DFT results

According to ωB97M-V//ωB97X-D3(BJ), gaseous Mn(OH)(Me-amd) (name: (N,N'-dimethylacetamidinato)(hydroxo)manganese) (remark: spin-contaminated) has a change in the cation's energy on relaxing from the neutral's geometry of -0.40 eV. According to ωB97M-V//ωB97X-D3(BJ), gaseous Hf(OMe)4(OMe2) (name: (dimethyl ether)tetramethoxohafnium) has a change in the cation's energy on relaxing from the neutral's geometry (the cation is rearranged) of -1.25 eV. According to ωB97M-V//ωB97X-D3(BJ), gaseous Sc(OH)(OEt)2 (name: diethoxo(hydroxo)scandium) has a change in the cation's energy on relaxing from the neutral's geometry of -0.73 eV.